Calculated properties

We ran r2SCAN ΔSCF on r2SCAN+rVV10 geometries on a surface O atom (bonded to H and Hf, and to Hf of the adsorbate; donating an H bond to O; 0.3 Å below the adsorbate-free surface's top heavy atom; one of 2 alike) beside reacted Hf(NEtMe)4 (turned into C12H33HfN4 (with H from the slab, on Hf and O)) on hydroxylated monoclinic HfO2(-111), with 2.3 terminal OH, 2.3 bridging OH and 2.3 H2O per nm² (coverage 0.76 per nm²) (remark: its lab check passed, but had no case like this; other products may be lower) and found that its core-level O 1s binding energy (from the vacuum level of the adsorbate-free surface, calibrated to one measured line) is 535.73 eV, its core-level O 1s binding-energy shift (relative to the substrate's own line) is 0.99 eV, its initial-state part of the O 1s shift (relative to the substrate's own line) is 0.27 eV and its final-state (screening) part of the O 1s shift (relative to the substrate's own line) is 0.72 eV.

When an O atom (in C2H6O2Sb; bonded to C and Sb; accepting an H bond from O) of the adsorbed product of the step O-Sb(OEt)2* + H2O → O-Sb(OH)(OEt)* + EtOH (earlier: Sb(OEt)3 binds at O-H and loses OEt as EtOH) on α-cristobalite SiO2(101) with 4.9 single silanols per nm² (coverage 0.61 per nm²) is calculated with PBEsol ΔSCF on r2SCAN+rVV10 geometries (remark: its lab check passed, but had no case like this; the product may have lower forms; less sure, as electrons probably drifted into a level that the hole pulls down), the core-level O 1s binding energy (from the vacuum level of the adsorbate-free surface, calibrated to one measured line) is 537.78 eV and the core-level O 1s binding-energy shift (relative to the substrate's own line) is -0.16 eV.

We ran r2SCAN ΔSCF on r2SCAN+rVV10 geometries on a surface O atom (bonded to H and Al, and to Hf of the adsorbate; level with the adsorbate-free surface's top heavy atom; one of 2 alike) beside intact adsorbed HfCl4 on hydroxylated α-Al2O3(0001) surface with 5.1 terminal and 5.1 bridging OH groups per nm² (coverage 0.73 × 10¹⁴ cm⁻²) (remark: its lab check passed, but had no case like this; a bond of the surface opens) and found that its core-level O 1s binding energy (from the vacuum level of the adsorbate-free surface, calibrated to one measured line) is 538.49 eV, its core-level O 1s binding-energy shift (relative to the substrate's own line) is 1.97 eV, its initial-state part of the O 1s shift (relative to the substrate's own line) is 1.44 eV and its final-state (screening) part of the O 1s shift (relative to the substrate's own line) is 0.53 eV.